Task: estimate the DFT (r2SCAN) result for Al2In2Sc3N7 in R-3m (under biaxial strain of -2% in the (0001) plane).
Answer: lowest zone-center optical phonon frequency (negative if imaginary) 78.62 cm⁻¹

Q: What does DFT (LDA) give for ZrTi2Ni3Si3 in P3m1 (+1.5% biaxial strain in the (0001) plane)?
A: The E(ε) − E(0) is 6.595 meV atom⁻¹ and the avg. in-plane stress (+ = tension) is 4.859 GPa.

Task: estimate the hybrid DFT (HSE06) result for Mn3V6Ti2Hf in Immm (under biaxial strain of -2.4% in the (001) plane).
Answer: volume 13.1 A^3/atom

Q: What does hybrid DFT (HSE06) give for Hf2SeS in Imma (remark: without LO-TO splitting)?
A: The highest Γ-point phonon frequency is 316 cm⁻¹.